Calculated properties

[r2SCAN+D3(BJ)] TaNbMoRh [F4̄3m], Ir substitutional on Rh (Ir_Rh), 1 in 8: density of states within about 0.4 eV of the Fermi energy = 0.830 states/eV per atom